| formula | space group | case | functional | remark | result |
|---|---|---|---|---|---|
| alpha-quartz O2Si | - | fluorine–germanium defect pair (F_O–Ge_Si), charge 0, spin 1/2, about C1 symmetry, nucleus: O with 1 Si at 1.60 Å and 1 Ge at 1.75 Å, 1.75 Å from the atom with the most spin | PBEsol on HSE06 geometries | - | isotropic ¹⁷O hyperfine coupling a -76.4 MHz; axial ¹⁷O hyperfine coupling b (A∥ = a + 2b) -17.6 MHz; quadrupole coupling eQVzz/h of ¹⁷O -5.92 MHz; net spin on the atom (in its Voronoi cell) 0.109 electrons |
| monoclinic HfO2 | - | carbon–vacancy defect pair (C_O–V_O), charge +1, spin 1/2, on the O site with 4 Hf at a mean 2.20 Å and the O site with 3 Hf at a mean 2.08 Å, about C1 symmetry, nucleus: O with 3 Hf at 2.05 to 2.12 Å, 4.4 Å from the atom with the most spin | DD-PBE0 on HSE06 geometries | this charge is never the stable one | isotropic ¹⁷O hyperfine coupling a -10.4 MHz; axial ¹⁷O hyperfine coupling b (A∥ = a + 2b) -2.82 MHz; quadrupole coupling eQVzz/h of ¹⁷O -1.04 MHz; net spin on the atom (in its Voronoi cell) 0.016 electrons |
| alpha-Al2O3 | R-3c | carbon–oxygen defect pair (C_Al–O_i), charge 0, spin 1/2, about C1 symmetry, nucleus: O with 3 Al at 1.82 to 1.88 Å and 1 O at 1.84 Å, with the most spin | r2SCAN on HSE06 geometries | this charge is never the stable one; in a test radical the isotropic part was over 25% off the all-electron value | isotropic ¹⁷O hyperfine coupling a -125 MHz; axial ¹⁷O hyperfine coupling b (A∥ = a + 2b) -96.8 MHz |